| compound | symmetry | case | theory | remark | hole mass (harmonic mean over directions) [m_e] |
|---|---|---|---|---|---|
| Rb4SnO4 | P-1 | +3% uniaxial strain along [100] | SCAN | - | 3.323 |
| rock-salt AgCl | No. 225 | - | GFN1-xTB (tight binding) | doubtful | 0.945 |